DFT results

Q: What does ωB97M-V//ωB97X-D3(BJ) give for gaseous Si3H8 (name: trisilane) (remark: not checked against measurements; the ion is at best metastable)?
A: The adiabatic electron affinity (AEA) is -0.14 eV and the anion vertical detachment energy is 0.85 eV.

Q: What does ωB97M-V//ωB97X-D3(BJ) give for gaseous Al(CH2tBu)Cl (name: chloro(neopentyl)aluminium) (remark: not checked against measurements)?
A: The adiabatic electron affinity (AEA) is 1.64 eV.